Simulation summary

Crystal  Symmetry  Case  Method  Remark  top zone-centre optical mode [1/cm]
HfW2C2  Immm  -  DFT-PBEsol  without LO-TO splitting  691
Pt2Ag2Zn  I4/mmm  -  DFT-PBEsol  without LO-TO splitting  223
Ca3LaFe4C4  I4mm  -1.5% biaxial strain in the (100) plane, other dimensions held  DFT-PBEsol  without LO-TO splitting  630
Sb2GaN2As  P3m1  -  hybrid DFT (HSE06)  without LO-TO splitting  546
PbCO2Cl  C2/m  +2% biaxial strain in the (010) plane  DFT (r2SCAN)  without LO-TO splitting  1652
Cs6AgAuO2  P-6m2  -  hybrid DFT (HSE06)  without LO-TO splitting  309
Ir4P4Te3S  R3  -  DFT (r2SCAN)  without LO-TO splitting  403
SnHgSe2  Pmmn  -  DFT (LDA)  without LO-TO splitting  180
CdHg5Te6  P3m1  +1.6% uniaxial strain along [0001]  CHGNet 0.3.0 (machine-learned potential)  without LO-TO splitting  116
InGa4AlP6  P3m1  -  PET-MAD-S 1.6 (machine-learned potential)  without LO-TO splitting  455
Hf2PbC MAX phase  -  +1.5% (0001) biaxial strain  DFT-PBEsol  without LO-TO splitting  581
MgCd4S5  R3m  -3.6% biaxial strain in the (11-20) plane  DFT-PBEsol  without LO-TO splitting  379
Ca6SnSe2S6  Fm-3m  -  rev-vdW-DF2  without LO-TO splitting  296
BeZnTe2  P-4m2  -1.6% [110] uniaxial strain  DFT-PBEsol  without LO-TO splitting  475
LiNbO3-type ZnTiO3  -  -1.5% (0001) biaxial strain  DFT-PBEsol  without LO-TO splitting  783
BaAu2GaGe  I-4m2  -1.5% (110) biaxial strain  DFT (r2SCAN)  without LO-TO splitting  172